First-principles data

Formula	Space group	Case	Method	Remark	Result	experimental value
tetragonal Cu3YSb3	P4/nmm	-	r²SCAN+rVV10	-	formation energy -0.37 eV/atom	-
monoclinic TiBaCs2S5	P2_1	-	HSE06 hybrid DFT	-	calculated least direct gap 1.30 eV; calculated band gap with spin-orbit coupling 1.29 eV	-
monoclinic IrHfPtO6	P2_1/c	-	r²SCAN+rVV10	-	volume 10.9 Å³/atom	-
orthorhombic calcium carbodiimide	Pnnm	-	r2SCAN meta-GGA	-	density 2.41 g/cm³; cohesive energy 5.82 eV/atom	CaCN2 (R-3m): density 2.29 g/cm³ (given as specific gravity)
trigonal AlSbSiO6	P321	-	r²SCAN+rVV10	-	volume 9.1 Å³/atom	-
orthorhombic AgCaSrF5	Pmmn	-	r2SCAN meta-GGA	-	formation energy -3.45 eV/atom	-
rhombohedral Ni3SiO5	R-3m	-	r²SCAN+U	the magnetic order is undecided	magnetic moment 0.17 μB/atom	-
orthorhombic Ba2OSe	Pmmn	-	r²SCAN+rVV10	-	volume 29.2 Å³/atom	-
orthorhombic ZnMn2Si3	Amm2	-	r2SCAN meta-GGA	-	magnetic moment 0.00 μB/atom	-
trigonal Sn2GeSi	P3	-	r2SCAN meta-GGA	-	density 5.02 g/cm³; energy above competing phases 65 meV/atom; cohesive energy 3.70 eV/atom; states at Fermi level 0.18 per eV per atom	-
trigonal In4FeSi5	P3m1	-	r2SCAN meta-GGA	-	formation energy -0.03 eV/atom	-
monoclinic BaSiBi2	C2/c	-	r2SCAN meta-GGA	-	density 7.24 g/cm³; energy above competing phases 220 meV/atom; cohesive energy 3.20 eV/atom; states at Fermi level 0.38 per eV per atom	-
CsRuClO6	C2	-	r2SCAN meta-GGA	-	density 3.47 g/cm³; energy above competing phases 53 meV/atom; cohesive energy 3.67 eV/atom	-
Fe(SCN)2	C2/m	compare: mixture	RPBE against the same mixture relaxed again	-	energy in RPBE above the mixture of its competing phases 400 meV per atom	-
monoclinic Mn2O5P (100)	C2/c	-	r2SCAN meta-GGA	-	ionization potential 5.16 eV	-
monoclinic PdCd5Cs4S8 (101)	C2	-	r²SCAN+rVV10	-	surface energy 0.47 J/m2	-
HgReCl6	P-31c	-	r²SCAN+rVV10	-	volume 26.4 Å³/atom	-
trigonal TaSr3O5	P3	-	r2SCAN meta-GGA	-	density 6.06 g/cm³; energy above competing phases 63 meV/atom; cohesive energy 6.11 eV/atom; states at Fermi level 0.15 per eV per atom	-
cubic spinel cadmium dichromium tetraoxide	-	-	r2SCAN meta-GGA	-	magnetisation μ0M in r2SCAN 0.87 T	-
rhombohedral Bi2CaTeSe3	R3m	-	r2SCAN meta-GGA	-	calculated least direct gap 1.14 eV	-
tetragonal niobium oxide phosphate	P4_12_12	-	r2SCAN meta-GGA	-	density 3.34 g/cm³; energy above competing phases 27 meV/atom; cohesive energy 6.10 eV/atom	-
rhombohedral Pb2SbF (10-17)	R-3m	-	r²SCAN+rVV10	-	surface energy 0.37 J/m2	-
tetragonal In5NiV2	P4/mbm	-	DFT-LDA	-	magnetic moment 0.00 μB/atom	-
WSb2Se5	R3m	-	r²SCAN+rVV10	-	density 6.36 g/cm³; energy above competing phases 297 meV/atom; cohesive energy 3.55 eV/atom; states at Fermi level 0.23 per eV per atom	-
monoclinic gadolinium disulfide	P2_1/c	-	r2SCAN meta-GGA	-	gain of a spin spiral over the lowest collinear order 0.0 meV per magnetic atom; angle from collinear of the spiral's nearest spins that turn 0.00 °; twist of the spin spiral 0 ° per nm	-
tetragonal hafnium sesquioxide	P-4m2	-	r2SCAN meta-GGA	-	density 12.25 g/cm³; energy above competing phases 108 meV/atom; cohesive energy 7.57 eV/atom; states at Fermi level 0.12 per eV per atom	-
hexagonal Tc3Li6N6HF2	P6_3/mcm	-	r2SCAN meta-GGA	-	magnetic moment 0.00 μB/atom	-
tetragonal VCr2MnTe6 (103)	I4_1/amd	-	r2SCAN meta-GGA	-	surface energy 0.37 J/m2	-
trigonal OsTi4La7O21	P3c1	-	r²SCAN+U	-	gain of a spin spiral over the lowest collinear order 2.1 meV per magnetic atom; period of the spin spiral 8 Å; angle from collinear of the spiral's nearest spins that turn 60 °; twist of the spin spiral 430 ° per nm	-
orthorhombic Al3RuCr	Cmmm	-	r2SCAN meta-GGA	-	largest atomic moment 3.18 μB; magnetisation 0.00 T; size of the spin polarisation at Fermi level 0.00 %; lead of parallel spins over the best other order -136 meV per magnetic atom	-
YMnO2(BO3)	P212121	-	r²SCAN+U	-	largest atomic moment 2.54 μB; magnetisation 0.00 T; lead of parallel spins over the best other order -4 meV per magnetic atom	-
rhombohedral Ti2MnNiO6	R3	-	r²SCAN+U	-	largest atomic moment 4.14 μB; magnetisation 0.00 T; lead of parallel spins over the best other order -4 meV per magnetic atom	-